| Formula | Symmetry | System | Method | Remark | Result |
|---|---|---|---|---|---|
| cation-ordered rock-salt trilithium niobate | - | oxygen vacancy (V_O), 24g (0.12, 0.12, 0.64) | r2SCAN with HSE06 band edges | further charges may be stable | zero-phonon line (ZPL) for hole capture at q = +1 3.50 eV; Franck-Condon shift dFC for capture of a hole by a center of charge +1 1.26 eV; mean phonon energy of the q → q + 1 hole-capture transition with q = +1 64 meV; lower limit of the Huang-Rhys parameter for hole capture at q = +1 19.5; classical hole capture barrier from the configuration coordinate diagram (initial charge +1) 1.01 eV; PL peak position for radiative hole capture by the +1 charge state 2.25 eV |
| alpha-strontium monoaluminate | - | aluminum self-interstitial (Al_i) | HSE06 hybrid DFT | - | (3+/+) charge transition level above the VBM 3.92 eV; (3+/+) charge transition level below the CBM 2.03 eV |
| Al4CdSb4S | R3m | nitrogen incorporated on the sulfur sublattice (N_S), defect formation energy minimized over growth conditions | r2SCAN+rVV10 with HSE06 band edges | - | formation energy (charge 0, Fermi level at VBM) 3.53 eV; formation energy (charge -1, Fermi level at VBM) 3.58 eV |
| (100)-oriented Ga2Co3Fe surface | P4/mmm | terminated by a half-occupied layer of FeGa2 over 3 Co | r2SCAN meta-GGA | - | surface energy per unit area 2.51 J/m² |
| (11-1)-oriented CeSrI4 surface | C2/c | terminated by a half-occupied layer of I over I | r2SCAN meta-GGA | - | surface energy per unit area 0.21 J/m² |
| Cu2ZnSiSe3S | Pmn21 | disordered solid solution | HSE06 hybrid DFT | - | calculated energy gap including spin-orbit interaction 1.89 eV; calculated band-gap bowing 0.14 eV |
| YAuIn | P-62m | (11-21) surface, ending in AuIn over Y and, on the other side, ending in 2 Au over 2 Y | r2SCAN meta-GGA | - | average surface energy 1.10 J/m²; mean direction-averaged surface stress (tensile positive) 1.3 N/m |
| 2H-WS2 | P63/mmc | Ni on W's site | HSE06 hybrid DFT | - | acceptor ionization energy (0/-) 0.70 eV; (0/-) charge transition level below the CBM 0.96 eV; (-/2-) charge transition level above the VBM 1.49 eV; (-/2-) charge transition level below the CBM 0.17 eV |